Compound, Symmetry, Functional, Electron m* (∥ b) [m0], Conduction-band effective mass along a [m0], Electron mass parallel to the c-axis [m0]
Sr(H2S)(SH)2, "Pmc21, #26", r2SCAN+rVV10, 0.58, 1.1, 1.8